First-principles data

AsSe2 [C2/m] was studied in r2SCAN+rVV10, where its ΔEf equals -0.07 eV/atom.

tetragonal SrMgSF₂ [No. 99] was studied in DFT (r2SCAN), where its largest linear electro-optic coefficient equals 1.43 pm/V, its largest product of the cubed refractive index and the Pockels coefficient equals 8.10 pm/V and its max. EO figure of merit n³r/εr (εr parallel to the field) equals 1.03 pm/V.

Conduction electrons in trigonal thallium tungstate [No. 164] was studied in HSE06 with spin–orbit coupling, where its thermopower at 900 K for a doping level of 1e+18 cm⁻³ equals -746 uV/K, its thermopower at 900 K for a doping level of 1e+19 cm⁻³ equals -548 uV/K, its thermopower at 900 K for a doping level of 1e+20 cm⁻³ equals -349 uV/K and its thermopower at 900 K for a doping level of 1e+21 cm⁻³ equals -152 uV/K.

Conduction electrons in monoclinic MgSnAsP [No. 9] was studied in HSE06 with spin–orbit coupling, where its highest power factor normalised by the relaxation time at 300 K equals 16 ×10¹⁰ W/(m K² s), its highest power factor normalised by the relaxation time at 600 K equals 51 ×10¹⁰ W/(m K² s) and its highest power factor normalised by the relaxation time at 900 K equals 86 ×10¹⁰ W/(m K² s).

monoclinic Sn₄(C₂O₄)(PO₄)₂ [No. 14] was studied in DFT (r2SCAN), where its calculated direct gap Eg,dir with spin-orbit coupling included equals 2.43 eV.

orthorhombic ordered CdTe₀.₇₅S₀.₂₅ [No. 25] was studied in DFT (r2SCAN), where its average static dielectric constant equals 10.5, its average polar optical phonon (POP) energy equals 24 meV and its average phonon energy equals 15 meV.

Within r2SCAN+U and HSE06, monoclinic WSi₂O₆ [No. 15] is found to have a static εr of 7.7.

rucklidgeite (PbBi₂Te₄) [No. 166] (at T = 300 K) was studied in r2SCAN+rVV10, where its phononic part of the thermal conductivity equals 1.3 W/m-K, its lattice thermal conductivity without isotope scattering equals 1.3 W/m-K, its κL at 100 nm grain size equals 0.96 W/m-K, its lattice thermal diffusivity equals 1.1 mm²/s, its CV equals 1.18 MJ/(m³ K) and its anharmonic linewidth/frequency (heat-capacity-weighted, %) equals 2.5.

tetragonal ordered YAs₀.₈P₀.₂ [No. 87] was studied in DFT (r2SCAN), where its a-axis resistivity at 300 K equals 38 μΩ-cm and its resistivity parallel to c at 300 K equals 38 μΩ-cm.

tetragonal ordered CdTe₀.₅Se₀.₅ [No. 115] was studied in r2SCAN+rVV10, where its E_above_hull equals 15 meV/atom, its crystal binding energy relative to isolated atoms equals 2.57 eV/atom, its density equals 5.71 g/cm3 and its formation energy with SOC equals -0.602 eV/atom.

Cu2ZrTe2S [C2/m] (at 300 K) was studied in DFT (r2SCAN), where its a-axis lattice thermal conductivity equals 2.5 W/m-K, its lattice contribution to the b-axis thermal conductivity equals 4.4 W/m-K and its c-axis lattice thermal conductivity equals 1.7 W/m-K.

Within DFT (r2SCAN), hexagonal SrAl₂P₂ [No. 194] is found to have a Sr c-axis RMS displacement at 298 K of 0.093 angstrom, an rms vibrational amplitude of strontium in a direction perpendicular to c at 298 K of 0.084 angstrom, an Al c-axis RMS displacement at 298 K of 0.082 angstrom, an rms vibrational amplitude of aluminum in a direction perpendicular to c at 298 K of 0.090 angstrom, a P c-axis RMS displacement at 298 K of 0.088 angstrom and an rms vibrational amplitude of phosphorus in a direction perpendicular to c at 298 K of 0.079 angstrom.